{"formula": "F1 La1 Te1", "sg": "R-3m, no. 166", "xc": "r2SCAN", "crystal density [g/cm^3]": 5.501, "average nearest-neighbor distance ⟨dNN⟩ [Å]": 2.859, "unit-cell edge length a [Å]": 4.392, "c lattice constant [Å]": 30.95, "average of the 4 shortest interatomic distances from the Te site [Å]": 3.195}
{"formula": "B4 Ta1 Zr1", "sg": "P6/mmm, no. 191", "case": "1/1 SL", "xc": "PBEsol", "calculated band gap [eV]": 0.00}
{"formula": "CuAsS", "sg": "P-3m1", "case": "-0.8% biaxial strain in the (10-10) plane", "xc": "MACE-MPA-0 (machine-learned potential)", "remark": "without LO-TO splitting", "highest phonon wavenumber at q = 0 (without LO–TO splitting) [cm⁻¹]": 307}
{"formula": "Ir1 Na1 S2", "sg": "R3m, no. 160", "xc": "PET-MAD-S 1.6 (machine-learned potential)", "stiffness matrix element C44 [GPa]": 17.07, "Poisson's ratio from the Hill-averaged bulk and shear moduli": 0.313, "speed of sound (longitudinal, polycrystalline) [km s⁻¹]": 4.217, "transverse acoustic velocity vT in polycrystalline form [km s⁻¹]": 2.198, "Debye temperature from elastic constants [K]": 279.1}